Computed values

Compound  Space group  Theory  Formation energy per calcium atom in the random phase approximation [eV]
Pt2Ca  P63/mmc, #194  derived from the RPA on formation and cohesion (on PBEsol's orbitals)  -2.58
InPtCa  Pnma, #62  derived from the RPA on formation and cohesion (on PBEsol's orbitals)  -2.54
CaBi2  Cmmm  derived from the RPA on formation and cohesion (on PBEsol's orbitals)  -1.63